Computed values

Within PBE, PdCu5 [#12] is found to have a minimum first-shell coordination distance d_min of Pd of 2.609 Å and a maximum first-shell Pd–neighbour separation r_max of 2.682 Å.